(021)-oriented monoclinic PdV2O6 surface (C2/c, #15); r²SCAN+U+rVV10; specific surface energy 0.57 J/m^2
trigonal YInN2 (P3m1, #156); HSE06; calculated band gap 1.92 eV
trigonal NiSn4Te2 (P-3m1, #164); r²SCAN; mass per unit volume 6.82 g cm⁻³; cohesive energy per atom 3.26 eV/atom; DOS at the Fermi level 0.661 per eV per atom
trigonal RbKHf6Ti9C12O6 (P-31m, #162); r²SCAN; mean atomic volume 12.3 A^3/atom
tetragonal Li2Pt2B (P4/mbm, #127); r²SCAN; mean atomic volume 13.6 A^3/atom
HfZrC2 (R-3m); r²SCAN; net magnetic moment μ 0.00 μ_B/atom
monoclinic Ca3N2 (C2/m, #12); r²SCAN; mean atomic volume 18.4 A^3/atom
monoclinic Ni7CuGe2Si2 (Pm, #6); r²SCAN; formation energy per atom -0.33 eV/atom
Bi2Zr5O13 (P21/c); PBEsol; compression modulus 107 GPa
Mg2Cr3N5 (P63/mmc); r²SCAN; maximum local moment m_max 2.02 Bohr magnetons; volume magnetization μ0M 0.00 T; absolute DOS spin polarization at EF 0.00 %; E(lowest non-FM order) − E(FM) -93 meV per magnetic atom
Na2RhF6 (P-31m), (20-21) surface; r²SCAN (remark: perhaps lowered by a distortion); specific surface energy 0.31 J/m^2
Ti3PtC2 (P63/mmc); PBEsol; net magnetic moment μ 0.00 μ_B/atom
triclinic Zr3Ti6SbO20 (P1, #1); r²SCAN; net magnetic moment μ 0.00 μ_B/atom
spinel Y2CdSe4 (Fd-3m, #227); DD-r²SCANH with spin-orbit coupling; DD-r²SCANH direct–fundamental gap difference Eg,dir − Eg 0.00 eV
orthorhombic LiTiO(AsO4) (Pnma, #62), neutral V_O, O-rich; r²SCAN; defect formation enthalpy ΔHf 2.64 eV
tetragonal Si2BP (I-42d, #122); r²SCAN+rVV10; elongation of the equilibrium morphology 1; flatness of the crystal's equilibrium form 1; area-weighted mean surface energy from the Wulff construction 1.90 J/m^2; formation energy at a particle size of 5 nm 0.013 eV/atom; sphericity (Wulff construction) 0.96
orthorhombic Y2PdSn6 (Cmmm, #65); r²SCAN; lowest formation energy of an AB + BA antisite defect pair 2.02 eV
Ba3Y2Zr2Si16N28 (Cm); r²SCAN; shear modulus 121 GPa; Young's modulus of elasticity 302 GPa
trigonal ZnIn3Te5 (P3m1, #156); rev-vdW-DF2; net magnetic moment μ 0.00 μ_B/atom
RbKSn2O3 (R-3m); r²SCAN; net magnetic moment μ 0.00 μ_B/atom
monoclinic CsSc3Ta2W2O16 (P2/c, #13); r²SCAN; mean atomic volume 12.9 A^3/atom
orthorhombic LiCu3SiTe2Se2 (Pnma, #62); r²SCAN; shear modulus 22 GPa; Young's modulus of elasticity 56 GPa
triclinic Rb5Ba3WSb3O16 (P1, #1); HSE06; calculated minimum direct band gap 4.77 eV; bandgap calculated with spin–orbit coupling (SOC) 4.77 eV
W4CoNiB4 (Pmmm), (211) surface, no spin; r²SCAN; specific surface energy 3.22 J/m^2
(10-10)-oriented hexagonal RhGaAl2 surface (P63/mmc, #194); r²SCAN; specific surface energy 1.03 J/m^2
KLiBaCaH6 (F-43m); DD-RSH-CAM with spin-orbit coupling; calculated minimum direct energy gap less the fundamental gap with the dielectric-dependent range-separated hybrid DD-RSH-CAM 0.03 eV
beta-Li5AlO4; r²SCAN; shear modulus 56 GPa; Young's modulus of elasticity 139 GPa
tetragonal ScSiTe (P4/nmm, #129); r²SCAN; formation energy per atom -0.78 eV/atom
rhombohedral CsScTe2 (R-3m, #166); r²SCAN+rVV10; mass per unit volume 5.07 g cm⁻³; signed distance to the hull of all other phases (positive above) -34 meV/atom; cohesive energy per atom 3.98 eV/atom
wurtzite-derived CdGeN2; r²SCAN; mean atomic volume 13.1 A^3/atom
(001)-oriented tetragonal MnFe4Hg surface (P4/nmm, #129); RPBE; DFT (RPBE) adsorption energy for O* 2.29 eV
orthorhombic MgRhTl (Pmma, #51); r²SCAN; mass per unit volume 8.92 g cm⁻³; cohesive energy per atom 3.30 eV/atom; DOS at the Fermi level 0.543 per eV per atom